Computed values

When a neutral nickel antisite on the silicon site (NiSi) in CeNi9Si2 (space group #141) (24-atom supercell, referenced to the pure elements) is calculated with SevenNet-0 (machine-learned potential), the defect formation energy is 1.90 eV. When a Pt4Ag(0001) slab (space group #166) (11.6-Å-thick slab) is calculated with EAM (force field), the surface formation energy is 2.10 J/m2. We ran r2SCAN on a neutral Pt vacancy (site 3 of 4) in ZrTi3Pt4Si4 (space group Pm) (24-atom cell) and found that its DOS near E_F (about ±0.4 eV) is 0.435 states/eV per atom. We ran PBEsol on a (11-20)-oriented film of ScInAl (thickness t ≈ 14 Å) and found that its lattice parameter a is 3.209 Å, its b is 8.026 Å, its avg. NN distance r_NN is 2.827 Å and its thickness between the outermost atoms is 12.14 Å. When a (100)-oriented film of Pt4In (film thickness ~9 Å, {310}-oriented with respect to the parent cubic axes) is calculated with PBEsol, the DOS near E_F (about ±0.2 eV) is 0.910 states/eV per atom. When tin replacing indium (SnIn) in InAlBi2 (space group #122) (1-in-8 replacement) is calculated with vdW-DF3-opt2 (remark: doubtful: it includes the strain energy of another functional's geometry), the ΔE_sub is 0.29 eV. When Au substituting for Pd (site 3 of 3) in La2Pd4GaAs3 (space group C222) (1 in 12) is calculated with PET-OMAD-S (machine-learned potential), the ΔE_sub is 0.78 eV. We ran revTPSS on La3In3Sc2O12 (space group #146) (remark: doubtful: it includes the strain energy of another functional's geometry) and found that its formation energy from the elements is -2.71 eV atom⁻¹. When the (11-20) surface of Y2C (space group P-3m1) (7.1 Å film) is calculated with PBEsol, the surface formation energy is 1.23 J/m2. When the (010) surface of In2Au2Sn (space group P21/m) (4.7 Å film) is calculated with HSE06, the work function is 4.29 eV. We ran GFN1-xTB (tight binding) on AlCo7Si8 (space group P1) (middle pair) (remark: doubtful: it includes the strain energy of another functional's geometry) and found that its E(pair) − E(isolated defects) is 0.735 eV. We ran SCAN+rVV10 on a potassium peroxide(110) slab (space group #64) (4.8-Å-thick slab) and found that its computed band-gap energy is 1.58 eV. When a TiMo2NbC4(010) slab (space group #12) (6.1-Å-thick slab) is calculated with r2SCAN+SOC (remark: doubtful: it includes the strain energy of another functional's geometry), the surface formation energy is 2.99 J/m2. When a lanthanum platinum borocarbide(100) slab (space group #139) (5.8-Å-thick slab) is calculated with HSE06, the DOS near E_F (about ±0.2 eV) is 0.433 states/eV per atom. We ran PBEsol on the (100) surface of Ir2CoNi (space group I-4m2) (7.2 Å film) and found that its DOS near E_F (about ±0.2 eV) is 1.582 states/eV per atom, its DOS spin polarization near E_F is -29.28 % and its largest atomic spin magnetic moment is 1.667 μ_B. When CsLiTeBr2Cl4 (space group #5) is calculated with SevenNet-l3i5+D3(BJ) (machine-learned potential), the shear modulus (VRH average) is 3.85 GPa, the isotropic Young's modulus in the Voigt–Reuss–Hill (VRH) scheme is 10.46 GPa, the maximum zone-centre vibrational frequency of the computational cell is 318.0 cm⁻¹, the mixing enthalpy with respect to P312 CsLiTeCl6 and P312 CsLiTeBr6 is -8.556 meV/atom, the ν_H is 0.357 and the longitudinal sound velocity v_l (polycrystalline) is 2.367 km/s. When Zn substituting for Cu (site 1 of 2) in PdNi4Cu3 (space group P2/c) (1 in 12) is calculated with r2SCAN, the DOS near E_F (about ±0.4 eV) is 0.863 states/eV per atom, the DOS spin polarization near E_F is -61.37 %, the total magnetization of the cell is 10.61 μ_B and the largest atomic spin magnetic moment is 0.730 μ_B. We ran HISS on erbium replacing vanadium (Er_V) in scheelite lutetium orthovanadate (1-in-8 replacement) and found that its computed gap between the highest occupied and lowest unoccupied levels is 0.452 eV, its total magnetization of the cell is 5 μ_B and its largest atomic spin magnetic moment is 3.043 μ_B. We ran PBEsol on a (10-10)-oriented film of ScZr2N3 (film thickness ~11 Å, {211}-oriented with respect to the parent cubic axes) and found that its computed band-gap energy is 0.00 eV. We ran HSE06 on a (001)-oriented film of Hf2CoNi6 (film thickness ~12 Å, plane indexed on the ordered lattice) and found that its magnetic moment is 0.45 μB/atom. We ran r2SCAN on a (10-10)-oriented film of GdLa2O3 (thickness ≈ 9 Å, indices referred to the ordered cell, Lu substituted for the outermost La) and found that its work function is 3.44 eV. When the (100) surface of W2Mo8Cr (space group C2/m) (7.6 Å film) is calculated with r2SCAN, the work function is 4.25 eV. We ran HSE06 on the (11-20) surface of RhCoNiAl3 (space group P3m1) (8.2 Å film) and found that its computed band-gap energy is 0.00 eV. When TaTi3Cu3 (space group P6mm) is calculated with PBEsol, the longitudinal sound velocity v_l (polycrystalline) is 5.261 km/s, the polycrystalline transverse sound velocity is 2.666 km/s and the Debye characteristic temperature from elastic data is 366.1 K. When nitrogen replacing oxygen (NO) (site 4 of 4) in MgTi2O4 (space group #160) (1-in-16 replacement) is calculated with PBEsol, the ΔE_sub is 2.32 eV. We ran PBEsol on Ti4Nb4Zn (space group I4/mmm) (remark: without LO-TO splitting) and found that its highest optical phonon frequency at Γ is 249 cm⁻¹. When a sheet of Hf3S2SeTe3 (space group P31m) (1 layer) is calculated with HSE06+D3(BJ), the computed band-gap energy is 0.50 eV. We ran PET-OMAD-S (machine-learned potential) on an In3Al2P4Sb(11-20) slab (space group #160) (8.3-Å-thick slab) and found that its surface formation energy is 0.67 J/m2. We ran r2SCAN+rVV10 on Ta2Ga2O2BrCl7 (space group #1) (remark: doubtful) and found that its electron effective mass is 1.07 m_0. We ran r2SCAN on Nb13Rh3 (space group #38) and found that its lattice parameter a is 6.553 Å, its b is 9.188 Å and its c lattice constant is 9.121 Å. When manganese replacing platinum (MnPt) in L12 Pt3Al (1-in-24 replacement) is calculated with AM05 (remark: doubtful: it includes the strain energy of another functional's geometry), the ΔE_sub is 0.03 eV. We ran optB88-vdW on fluorine replacing nitrogen (FN) in HfZrN (space group #156) (1-in-9 replacement) and found that its DOS near E_F (about ±0.4 eV) is 0.707 states/eV per atom.